Calculated properties

DFT (PBEsol) predicts that Y2Pd2Pb (No. 127) has a ΔHf of -0.86 eV atom⁻¹.
r²SCAN+rVV10 predicts that HgNiO2 (No. 194) has a ΔHf of -0.83 eV atom⁻¹.
DFT (r2SCAN) gives Cs2PtI4 (No. 123) a ΔHf of -1.11 eV atom⁻¹.
DFT (r2SCAN) gives CdSbS2Cl (No. 62) a ΔHf of -0.74 eV atom⁻¹.
DFT (r2SCAN) gives AuBrF (No. 72) a ΔHf of -0.60 eV atom⁻¹.
DFT (PBE) predicts that CaRhBe (No. 62) has a ΔHf of -0.32 eV atom⁻¹.
DFT (r2SCAN) gives K3Eu2TaO6 (No. 12) a ΔHf of -2.62 eV atom⁻¹.
r²SCAN+rVV10 predicts that Ni2Te (No. 129) has a ΔHf of -0.04 eV atom⁻¹.
DFT (PBE) gives UFeSi2 (P21/m) a ΔHf of -0.47 eV atom⁻¹.
DFT (r2SCAN) gives NiRuP (No. 62) a ΔHf of -0.52 eV atom⁻¹.
DFT (r2SCAN) gives breathing pyrochlore LiInCr4O8 a ΔHf of -2.33 eV atom⁻¹.
DFT (PBE) predicts that TiMnFe4Si2 (R-3m) has a ΔHf of -0.51 eV atom⁻¹.
hybrid DFT (HSE06) predicts that BaPa2TiN5 (No. 71) has a ΔHf of -1.65 eV atom⁻¹.
r²SCAN+rVV10 gives MnNiP2 (No. 11) a ΔHf of -0.53 eV atom⁻¹.
DFT (r2SCAN) gives Gd2MgGa2 (No. 127) a ΔHf of -0.58 eV atom⁻¹.
DFT (r2SCAN) gives La3Pt2Ge5 (No. 63) a ΔHf of -1.02 eV atom⁻¹.
r²SCAN+rVV10 predicts that NaAlI4 (sodium aluminum iodide) (No. 14) has a ΔHf of -1.01 eV atom⁻¹.
DFT (r2SCAN) predicts that Zr3Pt4Sb4 (No. 121) has a ΔHf of -1.02 eV atom⁻¹.
DFT (r2SCAN) gives Sr2FeTaO6 (P21/c) a ΔHf of -2.94 eV atom⁻¹.
r²SCAN+rVV10 gives LiBiS2 (No. 166) a ΔHf of -0.87 eV atom⁻¹.
DFT (r2SCAN) predicts that YNiIn (No. 189) has a ΔHf of -0.55 eV atom⁻¹.
DFT (r2SCAN) predicts that hollandite RbV4O8 has a ΔHf of -2.61 eV atom⁻¹.
r²SCAN+rVV10 gives Ba2Cu2MgS4 (No. 70) a ΔHf of -1.14 eV atom⁻¹.
DFT (PBE) predicts that Gd2MoO4N (No. 12) has a ΔHf of -2.57 eV atom⁻¹.
DFT (PBE) predicts that CePt (Cmcm) has a ΔHf of -1.06 eV atom⁻¹. When CePt (Cmcm) is measured, the formation enthalpy is -207.6 kJ/mol (298 K, high temperature calorimetry).
DFT (PBE) predicts that MnAlSi (No. 129) has a ΔHf of -0.30 eV atom⁻¹.
DFT (r2SCAN) gives K2LiAlF6 (No. 164) a ΔHf of -3.49 eV atom⁻¹.
HSEsol gives BaPb2F6 (No. 143) a ΔHf of -2.91 eV atom⁻¹.
DFT (r2SCAN) predicts that TaCuSi2 (P4/nmm) has a ΔHf of -0.36 eV atom⁻¹.
r²SCAN+rVV10 predicts that CsMgCl3 (cesium magnesium trichloride) (No. 194) has a ΔHf of -2.35 eV atom⁻¹.
vdW-DF3-opt2 predicts that HgPdI3 (No. 2) has a ΔHf of -0.16 eV atom⁻¹.
r²SCAN+rVV10 predicts that CaCl2 (R-3m) has a ΔHf of -2.78 eV atom⁻¹. Measurements on CaCl2 (Pnnm) find a formation enthalpy of -795 kJ/mol, or -2.747 eV/atom (298.15 K).